Calculated properties

One Ne atom in Si36O75H6 model of amorphous SiO2 with a 1:6 OH-to-Si ratio (at one cell's lowest site, centred 3.01 Å from the nearest atom of the undisturbed glass, closest contact Ne to H 3.01 Å) was studied in r2SCAN+rVV10 (remark: not checked against measurements; the glass is a bond-switching model), where its E_sol (vs. free gas, < 0 if bound) equals -0.16 eV and its ZPE correction to the solution energy equals 0.01 eV.
SiI3CH3 on the Si-terminated (021) facet of TiSi2 in the C49 structure (axis convention a < c < b) was studied in detailed balance with unit sticking on rev-vdW-DF2 (remark: this method missed its lab check on binding energies), where its log10 of the rate constant for desorption in s⁻¹ at 200 °C equals 11.6, its log10 of the rate constant for desorption in s⁻¹ at 300 °C equals 12.5 and its log10 of the rate constant for desorption in s⁻¹ at 400 °C equals 13.1.
Within DD-r2SCAN, interstitial Li in zinc-blende GaAs (F-43m) (in its lowest form at each charge) is found to have a principal value of the isotropic elastic dipole tensor, P, for q = +1 and E_F = E_VBM (positive = expansive) of 4.3 eV.
the reaction CH3NC(CH3)NCH2* → CH3NC(CH3)NCH* + H* on Ru(10-11) was studied in optB88-vdW//rev-vdW-DF2 (remark: not checked against measurements), where its ΔE_rxn (species adsorbed separately) equals -0.52 eV.
Interstitial Co in rutile SnO2 (P42/mnm) (in the lowest form on its migration path) was studied in DFT (PBEsol) (remark: the supercell may bias an open shell's anisotropy; not checked against measurements), where its P_min (q = +2, E_F at VBM), lowest principal value of the elastic dipole tensor P_ij (P > 0 for expansion) equals 6.2 eV, its intermediate principal value of the force dipole tensor (elastic dipole, positive for dilation of the crystal) in the +2 charge state, E_F at the valence band top equals 7.7 eV and its largest principal value of the elastic dipole tensor in charge state +2 with the Fermi level at the VBM (positive for lattice expansion) equals 14.1 eV.
Within r2SCAN+rVV10, a single Pd adatom on Si(111), with one H on each top Si atom (remark: it lies within the top layers, so is no ordinary adatom) is found to have a nearest Si neighbor distance at the minimum-energy binding site of 2.38 angstrom, a vertical adatom height in the most favourable adsorption site, referenced to the clean surface's outermost atom of -1.32 angstrom and an abs(μ_spin) on the adatom (Hirshfeld, lowest site) of 0.00 Bohr magnetons.
the amorphous phase of Ru2Si (melt-quenched) was studied in DFT (PBEsol) (remark: a learned potential made the glass), where its DOS at the Fermi level equals 0.78 states/(eV atom) and its energy above the Pnma crystal equals 0.176 eV/atom.
Within transition-state theory on r2SCAN+rVV10, the reaction Mo(C6H6)2 → Mo(C6H6)* + C6H6 at a full inhibitor layer of (dimethylamino)trimethylsilane (bound by SiMe3(NMe2) + H* → SiC3H9* + C2H7N; 2.7 per nm²), less one molecule per cell, on a-Al2O3 slab with 7.2 surface OH per nm² (1.11 nm² cell, gas at 10 Pa) (remark: not checked against measurements; a structure isn't fully relaxed; from a constrained structure, not a true saddle; one patch of a glass that a learned potential made; the slab has a lower form; the true top may be higher; with estimated vibrations) is found to have a log10 of the site-normalized net reaction rate in s⁻¹ at 150 °C, with competing channels neglected of -12.7, a log10 of the site-normalized net reaction rate in s⁻¹ at 250 °C, with competing channels neglected of -9.7 and a log10 of the site-normalized net reaction rate in s⁻¹ at 350 °C, with competing channels neglected of -7.6.
Within RPBE, a periodically ordered alloy containing 1 B_Al per 4 Al lattice sites in AlN (P63mc) (wurtzite structure, neutral Al3BN4 cell of symmetry P3m1, B fills whole (0001) planes, in tension along [0001], other stresses relaxed) is found to have a true tensile stress σ at ε = 1% of 4.25 GPa, a true tensile stress σ at ε = 2.5% of 10.6 GPa, a true tensile stress σ at ε = 5% of 20.8 GPa, a true tensile stress σ at ε = 7.5% of 29.9 GPa, a true tensile stress σ at ε = 10% of 37.3 GPa and a true tensile stress σ at ε = 12.5% of 42.4 GPa.
the reaction C2H2* → CHC* + H* on Rh(111) precovered with 4.0 CH3C per nm² (1.01 nm² cell) was studied in rev-vdW-DF2 (remark: not checked against measurements), where its ΔE_rxn (species adsorbed separately) equals 0.27 eV.
Within CCSD(T)//ωB97X-D3(BJ), the gas-phase dissociative electron attachment e⁻ + BEtCl2 → BEtCl + Cl⁻ (remark: not checked against measurements) is found to have a thermodynamic threshold (T = 0 K) of 1.67 eV.
Within r2SCAN+rVV10, ClF3 adsorbed on bare α-quartz SiO2(0001), closed by siloxane bridges (coverage 0.70 per nm², intact) is found to have a net Bader charge of the adsorbate of -0.02 e and a vacuum level shift ΔE_vac due to adsorption of 0.17 eV.
Within RPBE on rescaled r2SCAN geometries, MoP (P-6m2) is found to have a bulk density of states at the Fermi energy of 0.408 states/(eV atom).
Within r2SCAN meta-GGA, an O atom (bonded to 4 Zn at 1.92 to 2.03 Å) in amorphous InGaZnO_x (In/Ga/Zn molar ratio 1/3/6) (defect-free, quenched sample 2) (remark: such values missed their lab check; a learned potential made the glass) is found to have a nuclear quadrupole coupling constant C_Q of ¹⁷O of 1.63 MHz and an EFG asymmetry parameter η of 0.32.
dissociation of adsorbed SiF3CH3 into SiF2CH3* and F* on Si-terminated t-WSi2(112) (tetragonal) was studied in RPBE//rev-vdW-DF2, where its E_a,app (from the gas-phase reactant) equals 1.41 eV.
substitutional F at the O site in a-InGaZnO with In:Ga:Zn = 2:3:1 (Fermi level at the conduction band minimum, against ½F2 and ½O2) was studied in HSE06 hybrid DFT (remark: a learned potential made the glass; not checked against measurements), where its root-mean-square deviation of the formation energy from its site average, charge +1 equals 0.47 eV.
Within HSE06 hybrid DFT, substitutional P on the Se site in cristobalite-like GeSe2 (I-42d) (remark: not checked against measurements) is found to have a zero-phonon transition energy for electron capture by the q = 0 defect of 1.31 eV, a reorganization energy for electron capture by the q = 0 defect of 0.29 eV, a mean energy of the phonons coupled to electron capture by a center of charge 0 of 31 meV, a lower bound on the electron–phonon coupling strength (Huang–Rhys S) for electron capture at defect charge 0 of 9.5, a classical energy barrier to non-radiative electron capture by the defect in charge state 0 of 0.87 eV and a luminescence peak if a centre of charge 0 captures an electron radiatively of 1.01 eV.
Within HSE06 (partly with r2SCAN force constants) + T-matrix and Boltzmann transport, substitutional Be on the B site in zinc-blende BP (F-43m) (charge -1, no free-carrier scattering, 1e20 defects/cm³) (remark: the same calculation in r2SCAN missed its lab check on dopants that give free carriers) is found to have a LTC at 300 K with a 20 nm boundary MFP of 31.8 W/m·K, a LTC at 300 K with a 100 nm boundary MFP of 87.0 W/m·K and a LTC at 300 K with a 1000 nm boundary MFP of 206 W/m·K.
Within r2SCAN+rVV10, NaCl-type MgO with 2 Be substituted for Mg per 16 formula units (one quasi-random cell, (111) film at +2% biaxial strain, space group P1, pseudocubic axes a ≤ b ≤ c) (remark: not checked against measurements) is found to have a cell length a of 4.208 angstrom, a cell length b of 4.209 angstrom, a cell length c of 4.235 angstrom, a V per formula unit of 18.74 Å^3 and a maximum angular distortion of the unit cell from 90° of 1.6 °.
V_O near the a-SiO2/a-InGaZnO4 interface (5.9 Å into the amorphous SiO2 from interface 2, total charge 0, reaction: Si-Si + HF → Si-F + H-Si) was studied in RPBE (remark: one path at one site in one model; may include a change elsewhere in the stack; not checked against measurements), where its activation energy of the reverse reaction equals 1.62 eV.
Within ωB97X-D3(BJ), gaseous MoCl5(NHMe2)⁺ (singlet, cation of: pentachloro(dimethylamine)molybdenum) (remark: a ground state's spin is unsure) is found to have a vibrational zero-point energy of 2.870 eV.
An O atom (bonded to 1 In and 2 Ga; 2.63 Å from the defect) at an O vacancy holding two H (charge +2; as one H on metal and a hydroxyl; the missing O was bonded to 1 In and 2 Ga; nearest metals Ga at 1.6 Å, Ga at 2.0 Å, In at 2.6 Å, Ga at 3.2 Å and Ga at 3.3 Å) in amorphous InGaZnO_x (In/Ga/Zn molar ratio 1/4/1) was studied in LAK on r2SCAN geometries (remark: such values missed their lab check; a learned potential made the glass), where its nuclear quadrupole coupling constant C_Q of ¹⁷O equals 5.10 MHz.
A H interstitial defect in cuprite Cu2O (in its lowest form at each charge) was studied in HSE06 hybrid DFT (remark: not checked against measurements), where its relaxation volume ΔV_rel of the 0 charge state equals 2.6 Å^3.
An As interstitial defect in α-GeTe (R3m) (with the pure elements as reservoirs) was studied in HSE06 hybrid DFT (remark: a lower state may be missing; not checked against measurements), where its defect formation energy E^f for a mid-gap Fermi level equals 2.10 eV, its energetically most favorable charge state, Fermi level halfway between VBM and CBM equals -1 e, its formation energy at the VBM for charge state +1 equals 2.19 eV, its formation energy at the VBM for charge state 0 equals 2.20 eV and its formation energy at the VBM for charge state -1 equals 2.46 eV.